Simulation summary

Calculations on Sc<sub>2</sub>MoSi<sub>2</sub> (100) (P4/mbm) (13.3 Å slab) with LDA yield a work function Φ of 3.9 eV.